Calculated properties

Q: What does r²SCAN+rVV10 with HSE06 band edges give for an interstitial hydrogen atom in hexagonal CdSe (growth conditions chosen to minimise the dopant's formation energy, H chemical potential -0.71 eV referenced to the element) (remark: not checked against measurements)?
A: The defect formation energy of the +1 charge state for EF at the valence band edge is 0.59 eV, the defect formation energy of the -1 charge state for EF at the valence band edge is 3.74 eV and the formation energy (EF = Eg/2) is 1.39 eV.

Task: estimate the optB88-vdW//r²SCAN+rVV10 result for the reaction MoOCl4 → MoCl4* + O* at a full inhibitor layer of acetylacetone (enol) (bound by Hacac → C5H7O2* + ½ H2; 3.3 per nm²) on clean (110) surface of molybdenum (1.54 nm² supercell) (remark: not checked against measurements; from a constrained structure, not a true saddle; the inhibitors move aside, over an unknown barrier).
Answer: ETS relative to the separated reactants -0.45 eV and transition-state destabilization by the inhibitor (positive if raised), inhibited minus uninhibited surface at their respective best sites 5.15 eV

Task: estimate the transition-state theory on HSE06-D3(BJ)//r²SCAN+rVV10 result for the reaction O-H* + AlMe3 → O-AlMe2* + CH4 (first ligand exchange) on hydroxylated α-Al2O3(0001) with 15.3 bridging OH/nm² (1.37 nm² surface cell) (remark: r2SCAN+rVV10 missed its lab check on barriers).
Answer: log10(k/s⁻¹) from the adsorbed state at 100 °C 2.5, log10(k/s⁻¹) from the adsorbed state at 200 °C 4.6, log10(k/s⁻¹) from the adsorbed state at 300 °C 6.0 and log10(k/s⁻¹) from the adsorbed state at 400 °C 7.0

Task: estimate the optB88-vdW//rev-vdW-DF2 result for NH adlayer on the Al-terminated θ-CuAl2(001) surface (surface cell area 1.46 nm²) (remark: not checked against measurements; lies above a mixture of thinner and denser layers in rev-vdW-DF2).
Answer: ΔEf per adsorbate at 6.2 nm^-2 vs. NH3(g) and H2(g), mean -1.52 eV and ΔEf per adsorbate at 8.2 nm^-2 vs. NH3(g) and H2(g), mean -1.31 eV

Q: What does HSE06 on r²SCAN+rVV10 geometries give for monoclinic (P21/c) Hf0.5Zr0.5O2 with Al on 3.12% of the cation sites, Ga on 3.12% of the cation sites and compensating vacancies on 1.56% of the O sites (stress-free, one quasi-random Hf15Zr15AlGaO63 cell) (remark: not checked against measurements)?
A: The theoretical E_gap (counting any defect levels) is 5.32 eV.

Q: What does transition-state theory on HSE06-D3(BJ)//r²SCAN+rVV10 give for the reaction O-H* + SiH2I2 → O-SiHI2* + H2 (first ligand exchange) on SiO2(101) (α-cristobalite, 4.9 single silanols/nm²) (1.63 nm² supercell) (remark: r2SCAN+rVV10 missed its lab check on barriers)?
A: The log10(r/s⁻¹) per free site from the gas at 1 Torr and 100 °C is -10.8, the log10(r/s⁻¹) per free site from the gas at 1 Torr and 200 °C is -8.5, the log10(r/s⁻¹) per free site from the gas at 1 Torr and 300 °C is -7.0, the log10(r/s⁻¹) per free site from the gas at 1 Torr and 400 °C is -6.0, the log10(k/s⁻¹) from the adsorbed state at 100 °C is -7.7 and the log10(k/s⁻¹) from the adsorbed state at 200 °C is -3.6.

Task: estimate the DFT (r2SCAN) result for an O atom (bonded to 1 Ga and 2 Zn; 3.42 Å from the defect) at an O vacancy (charge +2; the missing O was bonded to 3 In and 1 Zn; nearest metals In at 2.4 Å, In at 2.5 Å, Zn at 2.7 Å, In at 2.9 Å and Zn at 3.1 Å) in amorphous multicomponent oxide with In, Ga and Zn cations in a mole ratio of 5:1:6 (remark: not checked against measurements; a learned potential made the glass; without the cell's charged background, about 0.2 eV higher per unit of positive charge; with the core hole its sign may differ).
Answer: initial-state O 1s core-level shift (CLS) from the mean O binding energy in the defect-free film 0.60 eV and initial-state ΔBE(O 1s) vs. the same atom without the defect 0.29 eV

Task: estimate the DFT (r2SCAN) result for tetragonal (P42/nmc) HfO2 with La on 3.12% of the cation sites and Ta on 3.12% of the cation sites (stress-free, one quasi-random Hf30LaTaO64 cell) (remark: not checked against measurements; the tetragonal cell is distorted, and is tetragonal only on average).
Answer: theoretical E_gap (counting any defect levels) 4.44 eV

Q: What does DFT (r2SCAN) give for interstitial hydrogen in amorphous indium zinc oxide (In:Zn = 1:1) (sample #3, 162 atoms) (remark: a learned potential made the glass; not checked against measurements; the RPA puts such levels lower in energy)?
A: The +1/-1 charge-state transition level measured downward from the CBM (each charge at its preferred site, non-hydride configurations excluded at -1) is -1.41 eV.

Q: What does RPBE//r²SCAN+rVV10 give for MoCl5 adsorbed on bare TiN(100) (1.16 nm² cell) (remark: not checked against measurements)?
A: The molecular adsorption energy (negative if bound) is -3.85 eV.

Task: estimate the DFT (r2SCAN) result for interstitial O near the interface in model 2 of a-SiO2 on a-InGaZnO4 (1.1 Å into the amorphous InGaZnO4 from interface 2, bonded to 2 In + 1 Zn at charge +2, bonded to 2 In + 1 Zn at charge -2, Fermi level at the VBM of amorphous InGaZnO4, against O2 molecules) (remark: one site in one model; not converged with the cell's size; not checked against measurements).
Answer: defect formation energy in charge state -1 1.74 eV and defect formation energy in charge state -2 2.21 eV

Q: What does r²SCAN-D4//ωB97X-D3(BJ) give for the gas-phase DEA reaction CHBr + e⁻ → CH + Br⁻ (remark: not checked against measurements; a ground state's spin is unsure)?
A: The thermochemical threshold at 0 K is 0.34 eV.

Task: estimate the hybrid DFT (HSE06) result for gallium-site platinum in CuAu-I ordered In0.5Ga0.5As (P-4m2) (total spin moment of 1 μB in the 0 charge state and 0 μB in the -1 charge state).
Answer: ΔQ (0/-1) 4.09 amu^½ Å and largest atom displacement on changing charge state, 0/-1 0.19 Å

Q: What does r²SCAN + SOC give for AuBe5-type LuCu5 (at the r2SCAN equilibrium geometry)?
A: The average Fermi velocity is 4.21 ×10⁵ m/s.

Q: What does PBEsol ΔSCF on r²SCAN+rVV10 geometries give for a surface O atom (bonded to 2 Hf; 3.5 Å below the adsorbate-free surface's top heavy atom) beside reacted InMe3 (split into C2H6In (on F) and CH3 (on Hf)) on fluorinated monoclinic HfO2(-111), with 18.3 F per nm² (coverage 0.76 per nm²) (remark: its lab check passed, but had no case like this; the surface is metastable, as it has a lower form; other products may be lower)?
A: The O 1s binding energy (referenced to the vacuum level of the adsorbate-free surface, calibrated to one measured line) is 536.86 eV and the O 1s BE shift from the substrate signal is -0.97 eV.

Task: estimate the r²SCAN+rVV10 result for a rearranged form of amorphous InGaZnO4 with OH, after adsorbing 5.2 HCl per nm² (1.16 nm² cell) (remark: a rebuilt layer, which a real surface needn't reach; from a provisional projection; one patch of a glass that a learned potential made).
Answer: bond-averaged ICOHP before surface treatment for the retained back bonds to oxygen of a raised surface zinc atom binding 3 added Cl -1.89 eV and mean ICOHP of unbroken Zn–O backbonds after surface modification (lifted surface Zn bound to 3 added Cl) -1.55 eV